DFT results

## non-crystalline In–Ga–Zn oxide with [In]:[Ga]:[Zn] = 2:3:1, 24 In atoms, defect-free quenched configuration #4
r²SCAN results
remark: such values missed their lab check, which had only other elements; a learned potential made the glass
mean absolute ¹¹⁵In quadrupolar coupling constant C_Q over all sites: 219 MHz
average absolute nuclear quadrupole coupling constant (C_Q) of ¹¹⁵In for the 17 sites with 5-fold oxygen coordination: 222 MHz
average absolute nuclear quadrupole coupling constant (C_Q) of ¹¹⁵In for the 6 sites with 6-fold oxygen coordination: 194 MHz

## non-crystalline In-Zn oxide of metal composition In:Zn = 5:1, 60 In atoms, defect-free quenched configuration #5
HSE06 on r2SCAN geometries results
remark: such values missed their lab check, which had only other elements; a learned potential made the glass
mean absolute ¹¹⁵In quadrupolar coupling constant C_Q over all sites: 214 MHz
average absolute nuclear quadrupole coupling constant (C_Q) of ¹¹⁵In for the 26 sites with 5-fold oxygen coordination: 226 MHz
average absolute nuclear quadrupole coupling constant (C_Q) of ¹¹⁵In for the 32 sites with 6-fold oxygen coordination: 197 MHz

## non-crystalline In–Ga–Zn oxide with [In]:[Ga]:[Zn] = 4:1:1, 48 In atoms, defect-free quenched configuration #5
HSE06 on r2SCAN geometries results
remark: such values missed their lab check, which had only other elements; a learned potential made the glass
mean absolute ¹¹⁵In quadrupolar coupling constant C_Q over all sites: 215 MHz
average absolute nuclear quadrupole coupling constant (C_Q) of ¹¹⁵In for the 20 sites with 5-fold oxygen coordination: 254 MHz
average absolute nuclear quadrupole coupling constant (C_Q) of ¹¹⁵In for the 28 sites with 6-fold oxygen coordination: 188 MHz

## non-crystalline In–Ga–Zn oxide with [In]:[Ga]:[Zn] = 2:1:2, undefected
LAK on r2SCAN geometries results
remark: such values missed their lab check, which had only other elements; a learned potential made the glass
¹¹⁵In C_Q magnitude averaged over sites and over 7 quenched models: 196 MHz
minimum over 7 quenched structures of the average absolute quadrupolar coupling C_Q for ¹¹⁵In: 187 MHz
maximum over 7 quenched structures of the average absolute quadrupolar coupling C_Q for ¹¹⁵In: 209 MHz
1σ spread of the average magnitude of the ¹¹⁵In nuclear quadrupole coupling constant (C_Q) over 7 quenched structures: 9 MHz